Simulation summary

Calculations on a Ga atom (bonded to 4 O; 2.64 Å from the defect) at an O vacancy (charge +2; the missing O was bonded to 2 Ga and 1 Zn; nearest metals Ga at 2.3 Å, Zn at 2.4 Å, Ga at 2.6 Å, Ga at 3.5 Å and Ga at 3.6 Å) in amorphous In-Ga-Zn oxide (In:Ga:Zn = 1:4:1) with r2SCAN (remark: not checked against measurements; a learned potential made the glass; without the cell's charged background, about 0.2 eV higher per unit of positive charge; with the core hole its sign may differ) yield a Ga 1s binding energy shift without final-state effects, relative to the Ga average in the defect-free film of 0.02 eV and an initial-state chemical shift of the Ga 1s XPS binding energy from the same atom's defect-free value of 0.53 eV. With r2SCAN, we obtain for a Ga atom (bonded to 4 O; 2.93 Å from the defect) at an O vacancy (charge 0; the missing O was bonded to 2 Ga and 1 Zn; nearest metals Ga at 1.3 Å, Zn at 1.8 Å, Ga at 2.4 Å, Ga at 2.9 Å and Zn at 3.5 Å) in amorphous Ga-Zn oxide (Ga:Zn = 5:1) (remark: not checked against measurements; a learned potential made the glass; with the core hole its sign may differ) a Ga 1s binding energy shift without final-state effects, relative to the Ga average in the defect-free film of -0.06 eV and an initial-state chemical shift of the Ga 1s XPS binding energy from the same atom's defect-free value of 0.05 eV. Calculations on a Ga atom (bonded to 4 O; 3.77 Å from the defect) at an O vacancy (charge +2; the missing O was bonded to 2 Ga and 1 Zn; nearest metals Ga at 2.0 Å, Ga at 2.3 Å, Zn at 2.5 Å, Ga at 3.1 Å and Ga at 3.4 Å) in amorphous Ga-Zn oxide (Ga:Zn = 2:1) with r2SCAN (remark: not checked against measurements; a learned potential made the glass; includes a lasting rearrangement of the glass; without the cell's charged background, about 0.2 eV higher per unit of positive charge; with the core hole its sign may differ) yield a Ga 1s binding energy shift without final-state effects, relative to the Ga average in the defect-free film of 0.10 eV and an initial-state chemical shift of the Ga 1s XPS binding energy from the same atom's defect-free value of -0.12 eV. Calculations on a Ga atom (bonded to 4 O; to 5 O without the defect; 2.15 Å from the defect) at an O vacancy holding one H (charge +1; as H on metal; the missing O was bonded to 3 Ga; nearest metals Ga at 1.8 Å, Ga at 2.0 Å, Ga at 2.1 Å, Ga at 3.1 Å and Ga at 3.6 Å) in amorphous oxide of In and Ga in the atomic ratio 1:5 with r2SCAN (remark: not checked against measurements; a learned potential made the glass; without the cell's charged background, about 0.2 eV higher per unit of positive charge; with the core hole its sign may differ) yield a Ga 1s binding energy shift without final-state effects, relative to the Ga average in the defect-free film of 0.06 eV and an initial-state chemical shift of the Ga 1s XPS binding energy from the same atom's defect-free value of -0.07 eV. With r2SCAN, we obtain for a Ga atom (with a share of the trapped electrons; neighbours O at 1.94, 1.96, 2.02 and 2.02 Å; nearest metal Ga at 2.42 Å; 3.49 Å from the defect) at an O vacancy holding one H (charge -1; as H on metal; the missing O was bonded to 3 Ga; nearest metals Ga at 1.9 Å, Ga at 2.0 Å, Ga at 2.2 Å, Ga at 3.0 Å and Ga at 3.2 Å) in am-Ga2O3 (remark: not checked against measurements; a learned potential made the glass; metals trap two of the electrons; without the cell's charged background, about 0.2 eV higher per unit of positive charge; with the core hole its sign may differ) a Ga 1s binding energy shift without final-state effects, relative to the Ga average in the defect-free film of -0.59 eV and an initial-state chemical shift of the Ga 1s XPS binding energy from the same atom's defect-free value of -0.62 eV.